Computed values

Q: What does optB86b-vdW give for LiGe3AsTe5 (No. 160)?
A: The net spin moment is 0.00 μ_B/atom.

Task: estimate the r²SCAN result for PbMgO3 (No. 148).
Answer: net spin moment 0.00 μ_B/atom

Q: What does r²SCAN give for AgIn3Sb2Te2 (P-4m2)?
A: The net spin moment is 0.00 μ_B/atom.

Q: What does r²SCAN give for KCuZnTe2 (No. 119)?
A: The net spin moment is 0.00 μ_B/atom.

Task: estimate the GGA-PBEsol result for Sc2SbS (No. 166).
Answer: net spin moment 0.00 μ_B/atom

Q: What does r²SCAN give for MgCu3 (No. 194)?
A: The net spin moment is 0.00 μ_B/atom.

Q: What does r²SCAN give for molybdenum digermanide (No. 180)?
A: The net spin moment is 0.00 μ_B/atom.

Q: What does r²SCAN give for Sc2Pd2In (No. 136)?
A: The net spin moment is 0.00 μ_B/atom.

Q: What does r²SCAN give for Sc2Co21B6 (No. 225)?
A: The net spin moment is 1.00 μ_B/atom.

Task: estimate the HSE result for CsDyZnO3 (No. 63) (remark: 4f moments left out).
Answer: net spin moment 0.00 μ_B/atom

Task: estimate the r2SCAN+rVV10 result for BiAlTeO6 (No. 163).
Answer: net spin moment 0.00 μ_B/atom

Q: What does r²SCAN give for YBi15O24 (No. 6)?
A: The net spin moment is 0.00 μ_B/atom.

Task: estimate the r²SCAN result for Al10Ge2O19 (No. 6).
Answer: net spin moment 0.00 μ_B/atom

Q: What does GGA-PBEsol give for Ba15PdHf16O48 (Imm2)?
A: The net spin moment is 0.00 μ_B/atom.

Task: estimate the r²SCAN result for Sc2Ni2Tl (Cmmm).
Answer: net spin moment 0.00 μ_B/atom

Q: What does r²SCAN give for Nd5Te7 (No. 12) (remark: 4f moments left out)?
A: The net spin moment is 0.00 μ_B/atom.